tetragonal Rb3TaSe4 (space group I-42m, no. 121), at the lattice parameters of Rb3VSe4 by DFT-PBE -> mean nearest-neighbour (NN) spacing 2.770 Å, mean Ta-site bond distance (CN = 4) 2.412 Å
rhombohedral GeSb2O6 (space group R3, no. 146), at the lattice parameters of SnSb2O6 by DFT-PBEsol -> mean nearest-neighbour (NN) spacing 2.015 Å, mean Ge-site bond distance (CN = 6) 1.980 Å
triclinic Sn2Ge5Si5 (space group P1, no. 1), shear strain of +0.75% between the [010] and [001] directions by DFT-r2SCAN -> mean nearest-neighbour (NN) spacing 2.443 Å, smallest first-neighbour distance of germanium 2.402 Å, largest Ge–ligand distance in the first coordination shell 2.570 Å
rhombohedral NaAu4Sb2 (space group R-3m, no. 166), at the lattice parameters of NaPt4Sb2 by DFT-r2SCAN -> mean nearest-neighbour (NN) spacing 2.743 Å, Au-site bond distance averaged over the first neighbor shell 2.864 Å
monoclinic GeSi3O8 (space group C2/m, no. 12), under biaxial strain of +2.4% in the (001) plane, other dimensions fixed by DFT-PBEsol -> mean nearest-neighbour (NN) spacing 1.815 Å, smallest first-neighbour distance of germanium 1.897 Å, largest Ge–ligand distance in the first coordination shell 1.933 Å
CsCl-type ruthenium monosilicide, uniaxial ε_[110] = -3%, ε⊥ = 0 by DFT-PBE -> mean nearest-neighbour (NN) spacing 2.492 Å, smallest first-neighbour distance of silicon 2.492 Å, largest Si–ligand distance in the first coordination shell 2.543 Å
tetragonal Bi2Pd (space group I4/mmm, no. 139), under biaxial strain of +2.4% in the (001) plane, other dimensions fixed by PBE+D3(BJ) -> mean nearest-neighbour (NN) spacing 2.997 Å, smallest first-neighbour distance of palladium 2.997 Å, largest Pd–ligand distance in the first coordination shell 2.997 Å
KLaZr2O6 (space group Pmm2), on the lattice of KLaTi2O6 by DFT-PBE -> mean nearest-neighbour (NN) spacing 2.105 Å, mean Zr-site bond distance (CN = 6) 1.999 Å
monoclinic In2Ag3Sn2 (space group C2/m, no. 12), shear strain of +1.5% between the [100] and [010] directions by DFT-PBE -> mean nearest-neighbour (NN) spacing 2.947 Å, smallest first-neighbour distance of silver 2.928 Å, largest Ag–ligand distance in the first coordination shell 2.995 Å
W2S3Se, two-dimensional crystal, uniaxial strain of +3% parallel to the shortest primitive vector, no Poisson relaxation by DFT (LDA) -> mean nearest-neighbour (NN) spacing 2.399 Å, out-of-plane distance between the outermost atoms 3.236 Å, smallest first-neighbour distance of sulfur 2.372 Å, largest S–ligand distance in the first coordination shell 2.406 Å
monoclinic Sn4Ge3Si5 (space group Cm, no. 8), under biaxial strain of +2% in the (010) plane, other dimensions fixed by DFT (LDA) -> mean nearest-neighbour (NN) spacing 2.459 Å, smallest first-neighbour distance of silicon 2.333 Å, largest Si–ligand distance in the first coordination shell 2.664 Å
CrN (space group Fm-3m), on the lattice of NbN by DFT-PBE -> mean nearest-neighbour (NN) spacing 2.205 Å, mean Cr-site bond distance (CN = 6) 2.205 Å
CuMgO2, two-dimensional crystal by DFT-PBE -> mean nearest-neighbour (NN) spacing 2.038 Å, out-of-plane distance between the outermost atoms 6.867 Å, unit-cell parameter a 2.882 Å, mean Cu-site bond distance (CN = 4) 2.038 Å
platinum diselenide, two-dimensional crystal by DFT-PBEsol -> mean nearest-neighbour (NN) spacing 2.500 Å, out-of-plane distance between the outermost atoms 2.598 Å, unit-cell parameter a 3.699 Å, mean Se-site bond distance (CN = 3) 2.500 Å
monoclinic ZrVSi4 (space group P2/c, no. 13), at the lattice parameters of ZrTiSi4 by DFT-PBEsol -> mean nearest-neighbour (NN) spacing 2.546 Å, mean V-site bond distance (CN = 10) 2.710 Å
Fe2SiO4 (space group Fmm2), +6.75% shear strain between [010] and [100] by DFT (LDA) -> mean nearest-neighbour (NN) spacing 1.730 Å, smallest first-neighbour distance of silicon 1.635 Å, largest Si–ligand distance in the first coordination shell 1.643 Å